Computed values

1. BaPd$_2$GeAs (space group I4/mmm): r²SCAN magnetic moment per atom 0.00 μB per atom